Crystal; Case; Functional; Remark; Result
polar Pca2₁ phase of HfO2 with 6.25 cat.% Y and 6.25 cat.% Ta; (001) epitaxial film, -2% biaxial strain, alloy modeled by one Hf28Y2Ta2O64 SQS; r2SCAN; not checked against measurements; "mean static permittivity (at fixed strain) 20.7; static permittivity normal to the film (at fixed strain) 21.6; mean optical permittivity 4.75; static permittivity along the long axis a (at fixed strain) 18.4; static permittivity along b (at fixed strain) 22.0; static permittivity along the polar axis c (at fixed strain) 21.6"
2H-aluminium nitride; interstitial titanium (Ti_i); DD-RSH-CAM; -; "distance from the Ti atom to its nearest neighbour, N (charge +4) 1.80 Å; distance from the Ti atom to its nearest neighbour, N (charge +3) 1.84 Å; distance from the Ti atom to its nearest neighbour, N (charge +2) 2.02 Å; distance from the Ti atom to its nearest neighbour, N (charge +1) 2.12 Å; distance from the Ti atom to its nearest neighbour, N (charge 0) 2.14 Å"